First-principles data

r2SCAN gives VIr5Ga4 (space group P4/mmm, #123) a density of states at the Fermi level with spin-orbit coupling of 0.34 per eV per atom. r2SCAN gives Ni4Pt2Ge (space group P1, #1) a density of states at the Fermi level with spin-orbit coupling of 1.01 per eV per atom.